Calculated properties

Crystal; Case; Functional; Remark; Thermodynamic threshold (T = 0 K) [eV]
gas-phase ion-pair formation e⁻ + AlH(tBu) → Al(tBu)⁺ + H⁻ + e⁻; -; ωB97M-V//ωB97X-D3(BJ); not checked against measurements; 8.02
gas-phase dissociative electron attachment e⁻ + ZnMe(dmae) → ZnMe + dmae⁻; dmae: 2-dimethylaminoethoxo; B2GP-PLYP-D3(BJ)//ωB97X-D3(BJ); not checked against measurements; 2.51
gas-phase electron-impact dissociative ionization VH3 + e⁻ → H⁺ + VH2 + 2e⁻; -; CCSD(T)//ωB97X-D3(BJ); not checked against measurements; 15.90
the gas-phase ion-pair formation e⁻ + GaH(NEtMe) → Ga(NEtMe)⁺ + H⁻ + e⁻; -; B2GP-PLYP-D3(BJ)//ωB97X-D3(BJ); not checked against measurements; 8.08
gas-phase dissociative ionization e⁻ + CrO2Me2 → Cr(O)Me2⁺ + O + 2 e⁻; -; r²SCAN-D4//ωB97X-D3(BJ); "not checked against measurements; the double hybrid and the other functionals disagree"; 13.99
gas-phase dissociative electron attachment e⁻ + isoprene → CH2CHC(CH2)2 + H⁻; parent molecule: 2-methyl-1,3-butadiene; r²SCAN-D4//ωB97X-D3(BJ); not checked against measurements; 2.90
gas-phase ion-pair formation e⁻ + CuF(dmap) → CuF⁻ + dmap⁺ (rearranged) + e⁻; dmap: 1-dimethylamino-2-propoxo; PBE0-D3(BJ)//ωB97X-D3(BJ); not checked against measurements; 7.04
the gas-phase ion-pair formation e⁻ + LaCl3 → LaCl2⁺ + Cl⁻ + e⁻; -; CCSD(T)//ωB97X-D3(BJ); not checked against measurements; 7.68
the gas-phase dissociative ionization e⁻ + Ni(CO)2(NCMe) → Ni(CO)(NCMe)⁺ + CO + 2 e⁻; NCMe: acetonitrile; PBE0-D3(BJ)//ωB97X-D3(BJ); "not checked against measurements; the double hybrid and the other functionals disagree"; 7.42
gas-phase dissociative ionization e⁻ + Rh(acac)(C2H4) → Rh(acac) + C2H4⁺ + 2 e⁻; acac: acetylacetonato; B2GP-PLYP-D3(BJ)//ωB97X-D3(BJ); "not checked against measurements; a ground state's spin is unsure"; 12.37
gas-phase dissociative electron attachment e⁻ + SeCl(SMe) → SeCl + SMe⁻; -; ωB97M-V//ωB97X-D3(BJ); not checked against measurements; 0.59
the gas-phase ion-pair formation e⁻ + ScF2 → ScF⁺ + F⁻ + e⁻; -; ωB97M-V//ωB97X-D3(BJ); "not checked against measurements; unsure, as CCSD(T) disagrees"; 9.49